| formula | space group | method | bulk modulus [GPa] |
|---|---|---|---|
| hexagonal LuMnO3 | No. 185 | revPBE | 149 |